Calculated properties

Crystal & Case & Theory & Remark & Total spin magnetic moment of the cell [μB] & Largest on-site spin moment [μB] \\
\hline
H$_{2}$FeO$_{2}$ & $\mathrm{Ga_{Fe}}$ in a sheet, 1 out of 7 & DFT-PBEsol & doubtful: the moment doesn't fit the electron count, so bands are partly filled on this k-mesh & 23.22 & 3.475 \\